First-principles data

Q: What does ωB97X-D3(BJ) give for the SiH(CH3)3 + SiH3N(CH3)2 → SiH(CH3)2(N(CH3)2) + SiH3CH3 ligand-transfer reaction in the gas phase?
A: The d(Si–N) of the new bond in the first product is 1.73 angstrom, the Mayer bond order (MBO) of the newly formed Si–N bond in the first product is 1.09, the Hirshfeld partial charge on the Si atom of the first product is 0.39 e, the newly formed Si–C bond distance in product 2 is 1.87 angstrom, the Mayer bond order of the second product's new silicon–carbon bond is 1.10 and the Hirshfeld charge on Si in the second product is 0.31 e.

Q: What does B3LYP-D4/C-PCM give for the first intermediate (INT1) of the Si(CH3)2(NH2)-NHSiH3 + H2F3⁻ reaction in water (Si–N bond cleavage, cluster model of SiCN) (3 further explicit waters, etchant at 1 mol/L, associative path; at this point: adduct)?
A: The Si–N(leaving group) distance is 1.764 angstrom, the silicon–fluorine distance in the new bond is 1.759 angstrom and the angle between the newly bound group and the leaving group at the reaction center is 89 deg.

Q: What does B3LYP-D4/C-PCM give for the first transition state in the aqueous cleavage of the Si-N bond of Si(OH)3-NH2 (a cluster model of silicon nitride) by HF2⁻ (no further explicit waters, etchant at 1 mol/L, associative path; at this point: Si-F forms)?
A: The Si–N(leaving group) distance is 1.709 angstrom, the imaginary frequency magnitude is 169 cm-1, the interatomic distance r(Si-F) for the developing bond is 2.240 angstrom and the ∠(incoming group···central atom–leaving group) is 81 deg.

Q: What does B3LYP-D4/C-PCM give for the third transition structure along the aqueous pathway for NH3-facilitated Si–N scission by water in silicon nitride modeled as a Si(NHSiH3)(NH2)2-NHSiH3 cluster (3 further explicit waters, etchant at 1 mol/L, associative path; at this point: 2 H transfers)?
A: The Si–N(leaving group) distance is 1.927 angstrom and the imaginary frequency magnitude is 900 cm-1.

Task: estimate the B3LYP-D4/C-PCM result for the first transition state in the aqueous cleavage of the Si-N bond of Si(OH)3-N(SiH3)2 (a cluster model of silicon nitride) by acetic acid (3 further explicit waters, etchant at 1 mol/L, associative path; at this point: Si-O forms).
Answer: Si–N(leaving group) distance 1.831 angstrom, imaginary frequency magnitude 39 cm-1, interatomic distance r(Si-O) for the developing bond 2.840 angstrom and ∠(incoming group···central atom–leaving group) 170 deg

Q: What does ωB97X-D3(BJ) give for the transition state of the gas-phase addition MoOCl4 + SiH3N(CH3)2 → Mo(N(CH3)2)(SiH3O)Cl4 (singlet path)?
A: The r(Si–N) for the bond being broken is 2.30 angstrom, the MBO of the breaking Si–N bond is 0.27, the Mo···N separation in the nascent bond is 2.08 angstrom, the MBO(Mo···N) for the bond being formed is 0.77, the Si···O separation in the nascent bond is 1.74 angstrom and the MBO(Si···O) for the bond being formed is 0.78.

Q: What does B3LYP-D4/C-PCM give for the third transition state in the aqueous cleavage of the Si-N bond of Si(NH2)2(OH)-NHSiH3 (a cluster model of silicon nitride) by HF (no further explicit waters, etchant at 1 mol/L, associative path; at this point: Si-N breaks)?
A: The Si–N(leaving group) distance is 2.464 angstrom and the imaginary frequency magnitude is 127 cm-1.